Simulation summary

SnTeO4 (space group Pnma)
functional: DFT-PBEsol
ρ$_{calc}$: 4.894 g/cm3
average nearest-neighbour interatomic distance: 1.896 Å
lattice constant a: 9.160 Å
unit cell dimension b: 6.068 Å
unit-cell edge length c: 7.577 Å
⟨d$_{NN}$⟩ (Te site, 4-fold coordination): 1.838 Å